Computed values

When the point defect Y_Al in copper dialuminide [No. 140] is calculated with RPBE on r2SCAN geometries (remark: not checked against measurements), the dissolution energy of Y with elemental bulk Y and Al as reference states is -0.63 eV.
We ran r2SCAN on the tetragonal P42/nmc phase of ZrO2 with 6.25% of its cations replaced by Al, one adjacent cation plane after another along the c axis of the polar phase, and 1.56% of its O atoms removed for charge neutrality (Zr30Al2O63 periodic cell, no epitaxial constraint, relaxed lattice) (remark: not checked against measurements) and found that its shortest lattice parameter of the pseudocubic cell is 5.076 Å, its intermediate pseudo-cubic cell parameter is 5.078 Å and its pseudocubic long-axis length is 5.210 Å.
When the arsenic vacancy (V_As) close to the interface of gallium-terminated GaAs(001) with Al2O3 (distance into GaAs from interface 1: 1.7 Å (upper cation-terminated (001) face of GaAs, Al2O3 overlayer)) is calculated with TASK (remark: one site in one model; one charge is only metastable; includes a wider rearrangement of the stack; the same calculation in HSE06 missed its lab check), the thermodynamic charge transition level ε(+3/+2) referenced to the GaAs valence band maximum is -0.12 eV, the thermodynamic charge transition level ε(+3/+1) referenced to the GaAs valence band maximum is -0.28 eV and the thermodynamic charge transition level ε(+2/+1) referenced to the GaAs valence band maximum is -0.44 eV.
We ran B3LYP-D4/C-PCM on Si-N bond scission by aqueous HCl in Si(NH2)2F-NHSiH3 (a model cluster for Si3N4) (reactants plus 3 explicit H2O, preformed etchant complex conc. 1 M, associative mechanism) (remark: this method missed its lab check; probably overstates the barrier, as another protonated group would leave first; another of the molecules may react from a side branch more easily; ωB97M-V's Si-N barriers are far below those from measured etch rates) and found that its rise in G at 25 °C evaluated between the same two points as the ωB97M-V barrier is 76.1 kJ/mol.
When an In atom (bonded to 5 O; 3.66 Å from the defect) at an O vacancy with one H 4.3 Å away (charge +1; as H on metal; the missing O was bonded to 3 Ga and 1 Zn; the metals nearest to the vacant site are Ga at 2.1 Å, Zn at 2.2 Å, Ga at 2.4 Å, Ga at 2.5 Å and Ga at 3.1 Å) in a-InGaZnO4 (low density, 5.53 g/cc) is calculated with LAK on r2SCAN geometries (remark: such values missed their lab check, which had only other elements; a learned potential made the glass; the structure isn't a minimum in HSE06), the C_Q(¹¹⁵In) is 324 MHz.
We ran r2SCAN+rVV10 on the reaction AsH2* + H* → AsH* + H2(g) (elimination from an adsorbed fragment; the group's H leaves with the other site's H) at two bonded surface atoms (Ga-AsH2 and Sb-H) on otherwise clean GaSb(110) (1.58 nm² cell) (remark: not checked against measurements) and found that its E_rxn to the isolated products, best site sampled is 0.25 eV.
When the reaction Mo(PhMe)2* → Mo(PhMe)* + PhMe* on Mo(110) is calculated with harmonic transition-state theory on RPBE//rev-vdW-DF2 (remark: an adsorbate's ring lies on the surface, and has nearly left its metal; the path may rise further; only an estimate, as no saddle converged), the 300 °C reverse rate constant per site at unit coverages, log10(k/s⁻¹) is -16.9.
When an In atom (bonded to 5 O at 2.05 to 2.16 Å; 3.0 Å from the defect's centre; 1.3 Å into the amorphous InGaZnO4 from the interface) at an O vacancy with added H (charge +1; 0.1 Å into the amorphous SiO2 from the interface) in a stack of amorphous InGaZnO4 capped with amorphous SiO2 (model no. 2) is calculated with r2SCAN ΔSCF on HSE06 geometries (remark: atoms' shifts narrowly missed their lab check; one small model of the interface; includes a wider rearrangement of the stack), the In 3d CLS vs. the same atom with the defect absent is 0.35 eV.
When the reaction Ru(C2H5)Cp(CO)2* → Ru(CH3CH)Cp(CO)2* + H* on Ru(10-15) precovered with 11.8 H per nm² (surface cell area 1.69 nm²) is calculated with harmonic transition-state theory on RPBE//rev-vdW-DF2 (remark: may be too fast, as any rise to the separated fragments isn't counted; the reactant is unbound in this method, so this means little), the log10(k_f/s⁻¹) at 200 °C is 13.0, the log10(k_f/s⁻¹) at 300 °C is 13.1 and the log10(k_f/s⁻¹) at 400 °C is 13.1.
When a Cl atom (bonded to 2 Ga of the surface) of reacted Si2Cl6 (split into Cl4Si2 (on Ga and N) and 2 × Cl (on Ga)) on bare (10-10) face of GaN (surface coverage 1.01 nm⁻²) is calculated with HSE06 ΔSCF on r2SCAN+rVV10 geometries (remark: its lab check passed, but had no case like this; other products may be lower), the Cl 2p3/2 core ionization energy (relative to the vacuum level of the surface with no adsorbate, calibrated using one experimental peak) is 203.93 eV.
When a shorted capacitor of wurtzite Al0.67Sc0.33N (0001) on Mo(110) and under Ti-ended TiN(111) (8 cation planes thick, ordered alloy with zigzag chains of the rarer cation, bcc Mo and rock-salt TiN strained to fit the film, abrupt single-domain model, polarized toward the top interface) is calculated with HSE06 band edges on the r2SCAN+rVV10 line-up (remark: this method missed its lab check; the top electrode is strained by up to 5.6%), the electron Schottky barrier height with polarization pointing away from the interface is 1.45 eV, the electron SBH at the interface on the head side of the polarization vector is 2.13 eV, the hole Schottky barrier height with polarization pointing away from the interface is 2.86 eV and the hole barrier height for polarization directed toward the interface is 2.18 eV.
We ran HSE06 on the Sc_Zr-V_O complex in monoclinic zirconium(IV) oxide [No. 14] (charge 0, spin 1/2, on the O site with 3 Zr at a mean 2.09 Å, about C1 symmetry, nucleus: Zr with 7 O at 2.06 to 2.27 Å, 3.4 Å from the atom with the most spin) (remark: hardly checked against measurements for such a metal; much of the isotropic part may be the PAW potential's error; the isotropic part is numerically unsure by about 3 MHz; the orbital term is left out, and may be large; the isotropic part lacks core polarization) and found that its zirconium-91 principal hyperfine coupling (smallest in magnitude) is -7.91 MHz, its intermediate-magnitude principal value of the ⁹¹Zr hyperfine tensor is -8.72 MHz and its ⁹¹Zr hyperfine interaction tensor eigenvalue of greatest magnitude is -9.59 MHz.